First-principles data

| crystal | space group | case | functional | remark | result |
|---|---|---|---|---|---|
| Mo$_2$Se$_3$Te | P$\bar{3}$m1, trigonal | P$\bar{3}$m1 ordered phase, 6% dissimilar pairs | PET-OMat-S+D3(BJ) (machine-learned potential) | - | mean atomic volume 21 Å^3/atom |
| ZnNi$_2$O$_4$ | Fd$\bar{3}$m, cubic | (111) plane strained biaxially by -2% | GGA-PBEsol | - | net magnetization 0.3 μ_B/atom |
| Sn$_3$C$_2$Ge | P3m1, trigonal | - | PET-OMat-S (machine-learned potential) | - | elastic modulus C$_{44}$ 35.09 GPa |
| Ag3Sn | Pm-3m | - | GGA-PBE | - | lowest q = 0 optical phonon frequency ν$_{opt}$ (minus sign if imaginary) 79.15 cm-1 |
| MnAuNiIn | F$\bar{4}$3m, cubic | - | PET-OMat-S (machine-learned potential) | without LO-TO splitting | top zone-centre optical mode 164 cm-1 |
| Fe$_6$Co$_5$Pt | Pmmm, orthorhombic | - | GGA-PBEsol | - | calculated energy gap 0.0 eV |
| ScGaN$_2$ | R$\bar{3}$m, rhombohedral | - | GGA-PBE | without LO-TO splitting | top zone-centre optical mode 620 cm-1 |
| zirconium silicate | Pmc2$_1$, orthorhombic | - | r²SCAN | doubtful | conduction-band effective mass 1.54 m_e |
| Sc2InGaO6 | R-3 | R-3 order with 100% unlike pairs | GGA-PBEsol | - | conduction-band effective mass 0.48 m_e |
| NbW$_2$Mo | Pmmm, orthorhombic | - | GGA-PBE | - | average DOS within approximately ±0.2 eV of the Fermi level 0.434 states/eV per atom; average v$_F$ 7.497 10⁵ m/s |
| NbCrN2 | Pmm2 | +2.4% uniaxial strain along [001], other dimensions held | r²SCAN | - | average DOS within approximately ±0.2 eV of the Fermi level 0.486 states/eV per atom; average v$_F$ 2.569 10⁵ m/s |
| PbSi2CGe2 | P3m1 | - | r²SCAN | doubtful: it includes the strain energy of another functional's geometry | formation enthalpy 0.3 eV/atom |
| LaTiO$_2$Se | P4/mmm, tetragonal | - | LDA | - | calculated energy gap 0.0 eV |
| arsenic selenide | C2/m, monoclinic | (100) plane strained biaxially by +2% | PBE+D3(BJ) | - | E$_{strained}$ − E$_{unstrained}$ 5.619 meV/atom; avg. in-plane stress (+ = tension) 1.892 GPa |
| cubic perovskite CsHgF$_3$ | - | (001) plane strained biaxially by +1.2% | RPBE | - | E$_{strained}$ − E$_{unstrained}$ 0.906 meV/atom; avg. in-plane stress (+ = tension) 0.734 GPa |
| scandium tantalate | Cmc2$_1$, orthorhombic | - | GGA-PBEsol | - | unit cell dimension a 3.718 Å; b lattice parameter 15.69 Å; cell parameter along the c axis 5.193 Å; density 6.359 g/cm³; nearest-neighbor distance averaged over all atoms 1.955 Å; minimum first-shell distance around Sc 2.064 Å |
| Pr$_2$Mn$_3$Ge | Ama2, orthorhombic | - | GGA-PBE | - | formation enthalpy 0.0 eV/atom |
| HfWN$_2$ | P$\bar{6}$m2, hexagonal | constrained to the VWN$_2$ lattice | SCAN | - | calculated energy gap 0.0 eV |
| Pt$_2$RhCu$_9$ | P4/mmm, tetragonal | - | GGA-PBEsol | - | mean atomic volume 12 Å^3/atom |
| InAlN$_2$ | Cm, monoclinic | +1.5% axial strain in the [100] direction | RPBE | - | mean atomic volume 14 Å^3/atom |
| As$_4$SeS | P$\bar{3}$m1, trigonal | - | r2SCAN+rVV10 | - | average DOS within approximately ±0.4 eV of the Fermi level 0.338 states/eV per atom |
| ZrSi5N8 | Pm | -0.8% biaxial strain in the (100) plane | GGA-PBE | - | E$_{strained}$ − E$_{unstrained}$ 1.627 meV/atom; avg. in-plane stress (+ = tension) -2.675 GPa |
| Ag$_3$YBr$_6$ | Fm$\bar{3}$m, cubic | - | HSE06@PBE | - | calculated energy gap 1.6 eV |
| 2H-AuAlO2 | P63/mmc | -0.5% biaxial strain in the (0001) plane | SevenNet-0 (machine-learned potential) | - | E$_{strained}$ − E$_{unstrained}$ 0.509 meV/atom; avg. in-plane stress (+ = tension) -1.423 GPa |